{"formula": "SnAgYS3", "sg": "C2/m", "xc": "r²SCAN shifted to the HSE06 gap", "principal refractive index at 589 nm (axis inclined 5° to c)": 3.17, "refractive index at 589 nm for light polarized along b": 3.38, "refractive index (589 nm, nearly ⊥ bc plane)": 3.86}
{"formula": "HfNi4Ga", "sg": "F-43m", "xc": "DFT (r2SCAN)", "main component V_zz of the EFG tensor at Hf [×10²¹ V/m²]": 0.00, "main component V_zz of the EFG tensor at Ni [×10²¹ V/m²]": -5.33, "Ni quadrupolar asymmetry parameter η_Q": 0.00, "absolute value of the nuclear quadrupole coupling constant of nickel [MHz]": 20.9, "position of the highest-frequency peak in the nickel NQR spectrum [MHz]": 10.4, "main component V_zz of the EFG tensor at Ga [×10²¹ V/m²]": 0.00}
{"formula": "CeRb2O3", "sg": "C2/m", "xc": "DFT (r2SCAN)", "average Bader volume per Rb atom [Å³]": 24.6, "average Bader volume per Ce atom [Å³]": 16.6, "average Bader volume per O atom [Å³]": 16.4}
{"formula": "MoCrO3", "sg": "R-3", "xc": "r²SCAN+U", "DOS effective mass m_d* of the conduction band [m₀]": 6.2, "N_c at 300 K [cm^-3]": 3.9e+20, "CB1–CB2 separation within the CBM spin channel [eV]": 0.00, "hole effective mass [m₀]": 5.3, "hole DOS mass m_dh [m₀]": 14, "effective density of states at the valence band edge at 300 K [cm^-3]": 1.3e+21}
{"formula": "BiCaCsF6", "sg": "Imma", "xc": "DFT (r2SCAN)", "absolute value of the nuclear quadrupole coupling constant of calcium [MHz]": 3.53, "position of the highest-frequency peak in the calcium NQR spectrum [MHz]": 0.754, "main component V_zz of the EFG tensor at Bi [×10²¹ V/m²]": 14.2, "Bi quadrupolar asymmetry parameter η_Q": 0.80, "absolute value of the nuclear quadrupole coupling constant of bismuth [MHz]": 145, "position of the highest-frequency peak in the bismuth NQR spectrum [MHz]": 22.8}
{"formula": "Sn2Sc6As", "sg": "P-62m", "xc": "DFT (r2SCAN)", "Sc spin moment magnitude (with SOC) [Bohr magnetons]": 0.42, "total spin magnetic moment with spin-orbit coupling [μB per formula unit]": 4.56}
{"formula": "AlMg5Sc6", "sg": "Cmmm", "xc": "DFT (r2SCAN)", "volume [Å³ per atom]": 22.5}
{"formula": "Ir3Y2Ge4", "sg": "Cmce", "xc": "DFT (r2SCAN)", "average imaginary part of the interband relative permittivity (800–2500 nm)": 30}